Computed values

AM05 gives YGaBr6 (space group Fm-3m, No. 225) an E_form of -1.20 eV/atom.

DFT (LDA) gives In4GaYN6 (space group P3) (remark: doubtful: it includes the strain energy of another functional's geometry) an E_form of -0.51 eV/atom.

r²SCAN+D3(BJ) predicts that NaHSe (space group C2/m, No. 12) has an E_form of -0.65 eV/atom. Experimentally, NaHSe (phase not stated) has a formation enthalpy of -27.8 kcal/mol (298 K).

optB88-vdW gives WInOBr4 (space group C2/m, No. 12) (remark: doubtful: it includes the strain energy of another functional's geometry) an E_form of -1.29 eV/atom.